According to SevenNet-0 (machine-learned potential), AlNi₃WMo₂Ge₂ (space group Pm) (remark: doubtful: it relaxed to a cell whose proportions differ from the given one's by over 8%) has a bulk modulus of 198 GPa. At the r2SCAN+SOC level, In₉LaCa₂ (space group I4/mmm) (I4/mmm order with 67% unlike pairs) shows a density of states within about 0.4 eV of the Fermi level of 0.492 states/eV per atom. According to r²SCAN, Mg5Zn (space group Amm2) has a bulk modulus of 43 GPa. At the r2SCAN+SOC level, MoP2 (space group C2/m) shows a density of states within about 0.2 eV of the Fermi level of 0.220 states/eV per atom.